one-shot HSE06 on r2SCAN+rVV10 orbitals and geometries run on a free-standing (001) film of 6 cation layers cut from polar orthorhombic (Pca21) HfO2, polar axis c, 1×2 cell, with 2 × (OH⁻ added on the positive face and H⁺ added on the negative face), doped with 1 Nb for Hf and 1 N for O per 52 Å² cell, dopants in the outermost cation layer at the polarization's negative face (remark: the same calculation in r2SCAN+rVV10 missed its lab check) finished: segregation energy from the film's middle (negative if favorable) = -1.203 eV per Nb
r2SCAN run on a-InGaZnO (In:Ga:Zn = 1:3:2), O atom (bonded to 1 In and 2 Ga; 3.53 Å from the defect) at an O vacancy holding two H (charge 0; as two H on metals; the missing O was bonded to 1 Ga and 3 Zn; nearest metals Ga at 1.8 Å, Zn at 2.0 Å, Zn at 2.2 Å, Zn at 2.2 Å and Ga at 3.0 Å) (remark: not checked against measurements; a learned potential made the glass; with the core hole its sign may differ) finished: initial-state contribution to the O 1s binding energy shift from the average over O atoms in the defect-free film = -0.10 eV, O 1s binding energy shift in the initial-state approximation, relative to the same atom without the defect = -0.11 eV
r2SCAN+rVV10 run on initially clean Ge(100)-p(2×2) with buckled dimers after adsorption of 1.6 HCl molecules per nm², 1.28 nm^2 surface supercell (remark: this method missed its lab check on level shifts) finished: modification-induced vacuum level shift, measured against the potential deep inside the slab = 0.50 eV
DD-PBE0 on HSE06 geometries run on quartz (silicon(IV) oxide) (P3221, #154), Al replacing Si paired with F replacing O (Al_Si–F_O), charge -1, spin 1/2, about C1 symmetry, nucleus: O with 1 Si at 1.57 Å and 1 Al at 1.72 Å, 3.76 Å from the atom with the most spin (remark: this charge is never the stable one) finished: isotropic part of the ¹⁷O hyperfine tensor = -6.05 MHz, axial component of the ¹⁷O hyperfine tensor, (A∥ − A_iso)/2 = -1.60 MHz, ¹⁷O NQCC = -3.97 MHz, Voronoi spin population of the atom = 0.013 electrons
r2SCAN run on gallium monoarsenide (F-43m, #216), under equibiaxial tensile strain in the (100) plane, relaxed along the normal (remark: not checked against measurements) finished: first-peak true stress of the perfect crystal in biaxial tension = 11.8 GPa, nominal equibiaxial strain at the stress maximum = 21.1 %, ideal biaxial strength normalised to the biaxial modulus (σ_max/M) = 0.096
RPBE on r2SCAN geometries run on CuAl2 (I4/mcm), Pd migration by the vacancy mechanism, on Al's site, paired with a vacancy of Al, rich limits set by the pure elements or spontaneous vacancies, ignoring other compounds (remark: the same calculation in r2SCAN missed its lab check; diffusion in real samples may be far faster) finished: activation energy for diffusion including vacancy formation in the copper-rich limit = 1.59 eV, activation energy for diffusion including vacancy formation in the aluminum-rich limit = 1.82 eV
r2SCAN + SOC + Boltzmann transport with a constant mean free path run on lanthanum tritelluride (Cmcm, #63), at the r2SCAN equilibrium geometry, lattice constants ordered a < c < b (remark: the same calculation in r2SCAN missed its lab check; without dispersion, so weakly bound layers or chains may lie too far apart; may not be converged; so anisotropic that a polycrystal's value can lie far from the mean; numerically unsure, as it hardly conducts in one direction) finished: apparent Hall density at T = 295 K based on the magnitude of the average RH = 0.836 ×10²² cm⁻³
r2SCAN+rVV10 run on one Hf atom on free-standing pristine monolayer 1T-TiS2 (remark: this method missed its lab check) finished: energy at the top of the pass-through barrier, relative to the atom far from the sheet = -5.24 eV, saddle-point energy for Hf permeation through the sheet, relative to bulk Hf = 1.44 eV
PBEsol run on polar orthorhombic (Pca21) ZrO2 with Al on 6.25% of the cation sites, Ga on 6.25% of the cation sites and compensating vacancies on 3.12% of the O sites, stress-free, one quasi-random Zr28Al2Ga2O62 cell, uniform polarization reversal with oxygen crossing the cation planes, through Pbcm (remark: the same calculation in r2SCAN+rVV10 missed its lab check; the polar phase is strongly distorted; includes an atom's hop to another site; real films switch at far lower fields) finished: intrinsic switching field from the maximum slope of the energy path, forward = 19.4 MV/cm, backward intrinsic coercive field (maximum-slope estimate from the switching path) = 12.3 MV/cm
RPBE on PBEsol geometries run on Ru (P63/mmc), Re on Ru's site at the prismatic ⟨a⟩ edge dislocation, Burgers vector 1/3⟨11-20⟩, line along [0001], glide plane (1-100), one defect per 8.5 Å of line (remark: the same calculation in r2SCAN missed its lab check in other metals) finished: dislocation binding energy Eb (Eb > 0 means attraction) = 0.14 eV
RPBE ΔSCF on r2SCAN+rVV10 geometries run on clean Ir(111), N atom (in H3N2; bonded to H and N, and to 2 Ir of the surface) of the adsorbed product of the step N2H4 → NHNH2* + H* (N2H4 dissociates at a bond to H), surface coverage 0.98 nm⁻² (remark: not checked against measurements; the product may have lower forms) finished: N 1s core-level shift relative to N bonded to 2 H and one N in gas-phase N2H4 after adding the work function of the adsorbate-free surface = -0.87 eV
r2SCAN+rVV10 run on Pca2₁ HfO2, in-plane lattice fixed to the polar phase's (101) plane at -1% biaxial strain, most stable orientation of this phase finished: mean Bader charge on Hf atoms = 2.73 e, mean Bader charge on O atoms = -1.36 e
scalar-relativistic LDA run on isolated W⁰–Pt⁰ atom pair, for the lowest-energy unrestricted determinant found (remark: unlike r2SCAN's) finished: net number of unpaired electrons at 0.6 Å = 0.00, net number of unpaired electrons at 1.4 Å = 2, net number of unpaired electrons at 2 Å = 2
r2SCAN ΔSCF on r2SCAN+rVV10 geometries run on clean anatase TiO2(101) surface, C atom (in C5HF6O2; bonded to O and 2 C; one of 2 alike) of reacted hexafluoroacetylacetone (enol) (split into C5HF6O2 (on Ti) and H (on O)), surface coverage 0.86 nm⁻² (remark: not checked against measurements; other products may be lower) finished: initial-state part of the C 1s shift (relative to C bonded to O and 2 C in gaseous Hhfac, 1.31, 1.36 and 1.52 Å from its heavy neighbours) = 0.05 eV
r2SCAN+rVV10//rev-vdW-DF2 run on MoO(H2O)(NH2)* dissociation to MoO(NH2)* + H2O* on β-Mo2N(001) (Mo/N termination) (remark: the same calculation in rev-vdW-DF2 missed its lab check; the saddle is mainly another motion than the bond's breaking) finished: activation barrier relative to the adsorbed reactant = 0.40 eV
DLPNO-CCSD(T)/CBS//B3LYP-D4 plus ωB97M-V/SMD solvation run on aqueous-phase hydrolysis of the Si-O linkage by H3O⁺ in the Si(OH)2F-OSiH3 cluster representing SiO2, plus 2 explicit H2O, etchant conc. 1 M, proceeding associatively (remark: this method missed its lab check; probably too high, as the hydronium must stay beside the bond) finished: ΔG‡ at 25 °C (maximum rise in G from the reactants or any prior minimum) = 83.1 kJ/mol, log10 of the Eyring rate constant per bond (s⁻¹) at 25 °C and 1 M etchant = -1.8
r2SCAN+rVV10//rev-vdW-DF2 run on SiH3N(CH3)2 adsorbed on Ni/Si-terminated NiSi(111) precovered with 1.7 CH2CHCH2 per nm², 1.16 nm² cell (remark: the same calculation in rev-vdW-DF2 missed its lab check on clean surfaces; an adsorbed state may be short-lived; it may split as it lands; it binds differently on the clean surface) finished: adsorption energy penalty vs. the clean surface (positive = weaker binding) = 0.32 eV
r2SCAN run on non-crystalline In-Zn oxide of metal composition In:Zn = 1:3, O atom (bonded to 1 In and 4 Zn; to 1 In and 3 Zn without the defect; 3.82 Å from the defect) at interstitial H (charge -1; as a hydroxyl; nearest metals Zn at 2.3 Å, Zn at 2.4 Å, Zn at 2.5 Å, Zn at 2.7 Å and Zn at 2.9 Å) (remark: such values missed their lab check; a learned potential made the glass; it may ionize in a larger cell; metals trap two of the electrons, and in HSE06 such forms are almost never as stable as charge +1; includes a lasting rearrangement of the glass) finished: ¹⁷O quadrupole coupling C_Q (eQV_zz/h) = -3.09 MHz, quadrupolar asymmetry = 0.84
r2SCAN run on wurtzite GaN alloyed with Zn and Nb at 16.7% and 8.33% of the cation sites, respectively, stress-free, one Ga36Zn8Nb4N48 SQS, most favourable unconstrained ferroelectric reversal path identified in a cell of 48 f.u. (remark: not checked against measurements) finished: activation barrier for ferroelectric switching = 103.4 meV per formula unit
rev-vdW-DF2 run on β-Si3N4(0001) with 6.0 NH2 and 6.0 NH per nm², band of the antisymmetric N-H stretch of weakly hydrogen-bonded NH2 bonded to Si (2 modes per cell) at the reacting site before the step N-H* + SiMe3Cl → N-SiMe3* + HCl, 1.5 nm² cell (remark: not checked against measurements) finished: integrated IR absorption intensity per cell, polarised along the surface normal = 7.2 km/mol
HSE06 run on disilicon dinitride oxide (Cmc21, #36), N vacancy (V_N), most stable configuration of each charge state (remark: not checked against measurements) finished: relaxation volume ΔV_rel of the -1 charge state, Fermi energy at the valence band edge = -0.7 Å^3, relaxation volume of the defect with charge -1, electron chemical potential at the CBM = -9.9 Å^3, slope of defect formation energy vs. (001) biaxial tensile strain, charge state -1, Fermi level at VBM = -140 meV/%, dE^f/dε under [100] uniaxial tension, charge state -1, EF = EV = -32 meV/%
r2SCAN + transition-state theory with a kT/h prefactor run on an O vacancy near the interface of monoclinic HfO2(001) on amorphous SiO2, 1.5 Å into the monoclinic HfO2 from interface 1, total charge +1, reaction: H in the O vacancy → the vacancy + H on a nearby anion (remark: one path at one site in one model; not checked against measurements) finished: log10(kf/s⁻¹) with zero-point energy correction at 125 °C = -17.3, log10(kf/s⁻¹) with zero-point energy correction at 400 °C = -4.7, log10 kr (s⁻¹, ZPE-corrected, T = 125 °C) = 9.3, log10 kr (s⁻¹, ZPE-corrected, T = 400 °C) = 11.0
PBEsol run on wurtzite AlN alloyed with Sc at 25% of the cation sites, zero pressure, one Al36Sc12N48 SQS (remark: the same calculation in r2SCAN+rVV10 missed its lab check) finished: electromechanical coupling coefficient k_t² = 18.0 %
transition-state theory on HSE06-D3(BJ)//r2SCAN+rVV10 run on Cu2O(100) surface bearing 5.6 bridging OH groups per nm², representing the native oxide of copper, HfCl4 adsorbed on a full inhibitor layer of aniline (bound by aniline + OH* → C6H6N* + H2O; 4.2 per nm²), 1.43 nm² periodic slab, gas held at 10 Pa (remark: not checked against measurements; the adsorbed precursor has a lower state, perhaps behind a barrier; with estimated vibrations) finished: log10 of the fractional coverage of physisorbed or chemisorbed intact molecules in equilibrium with the gas at 250 °C, not counting reactions = -8.2